According to r²SCAN, the (010) surface of β-Sr₂SiO₄ (outermost layer a half-occupied layer of Sr₂O₂, subsurface Sr) has a theoretical surface gap of 3.74 eV.

At the r²SCAN level, the (001) surface of Ba₅Ti₂N₆ (P1̄) (outermost layer Ba, subsurface Ba and BaN) (remark: The ionisation energy lies outside the usual range, so it may be wrong) shows a theoretical surface gap of 0.43 eV.

According to r²SCAN, the (100) surface of FePdTeO₆ (P4₂nm) (outermost layer O, subsurface 2 O) has a theoretical surface gap of 0.44 eV.

At the r2SCAN+U+rVV10 level, the (101̄0) surface of Cs₃Cr₂Br₉ (P6₃/mmc) (outermost layer a half-occupied layer of Cs, subsurface Br) shows a theoretical surface gap of 2.07 eV.

According to r2SCAN+rVV10, the (001) surface of C₈H₄N₄O₂Pb (C222₁) (outermost layer 2 H, subsurface O) has a theoretical surface gap of 3.69 eV.

At the r²SCAN level, the (100) surface of LiZn(CO₃)(OH) (Pmn2₁) (outermost layer LiZn(CO3)(OH), subsurface LiZn(CO3)(OH)) shows a theoretical surface gap of 4.29 eV.

At the r2SCAN+U level, the (10-11) surface of MnInO3 (P63/mmc) (ending in half a plane of In over 2 O) shows a theoretical surface gap of 0.75 eV.

At the r2SCAN+U level, the (011) surface of Co₂(TeO₃)F₂ (Pnma) (outermost layer O, subsurface Te) shows a theoretical surface gap of 3.51 eV.

According to r2SCAN+rVV10, the (101̄4) surface of CsTbS₂ (R3̄m) (outermost layer S, subsurface CsTb) (remark: 4f levels left out) has a theoretical surface gap of 2.25 eV.

According to r²SCAN, the (110) surface of kesterite-type Ag₂ZnGeS₄ (outermost layer a half-occupied layer of AgZn, subsurface S) has a theoretical surface gap of 1.45 eV.

According to r2SCAN+rVV10, the (100) surface of K₂OsCOBr₅ (Pnma) (outermost layer O, subsurface Br, C and OsBr₂) has a theoretical surface gap of 0.87 eV.

According to r²SCAN, the (010) surface of FeSeS (Pmn21) (ending in Se over Fe) has a theoretical surface gap of 0.18 eV.

At the r2SCAN+rVV10 level, the (112̄0) surface of HgGa₄As₄Se (R3m) (outermost layer HgGa₄As₄Se, subsurface HgGa₄As₄Se) shows a theoretical surface gap of 0.56 eV.

According to r2SCAN+rVV10, the (100) surface of orthorhombic PbCl₂ (outermost layer Cl, subsurface Cl and Pb) has a theoretical surface gap of 3.89 eV.

According to r2SCAN+U, the (101) surface of K₂NaFeO₃ (Cmme) (outermost layer KFe, subsurface 2 O) has a theoretical surface gap of 1.35 eV.

According to r²SCAN, the (001) surface of weberite-type Pr₃NbO₇ (outermost layer a half-occupied layer of PrNb, subsurface 2 O) (remark: 4f levels left out) has a theoretical surface gap of 3.29 eV.

According to r2SCAN+rVV10, the (001) surface of Cd₃ZnTe₄ (I4̄2m) (outermost layer a half-occupied layer of Cd, subsurface 2 Te) has a theoretical surface gap of 1.30 eV.

At the r²SCAN level, the (100) surface of Ba2MgGe2O7 (P-421m) (ending in O over Ba) shows a theoretical surface gap of 3.36 eV.

According to r²SCAN, the (111) surface of CuMoO₄-III (P1̄) (outermost layer 2 O, subsurface O) has a theoretical surface gap of 1.24 eV.

According to r²SCAN, the (100) surface of LuAlO₃ perovskite (outermost layer 2 O, subsurface Lu) has a theoretical surface gap of 3.95 eV.

According to r²SCAN, the (10-11) surface of Sr3LaRhO6 (R-3c) (ending in half a plane of Rh over O) has a theoretical surface gap of 0.74 eV.

At the r²SCAN level, the (100) surface of Tutton salt Tl₂Cu(SeO₄)₂·6H₂O (outermost layer 2 O, subsurface Tl) shows a theoretical surface gap of 1.53 eV.

According to r2SCAN+rVV10, the (116) surface of In2AlAs3 (I-4m2) (ending in In2AlAs3 over In2AlAs3) has a theoretical surface gap of 0.83 eV.

At the r²SCAN level, the (110) surface of Mg₂Ti₃O₈ (C2/m) (outermost layer O, subsurface O and MgTi) shows a theoretical surface gap of 2.94 eV.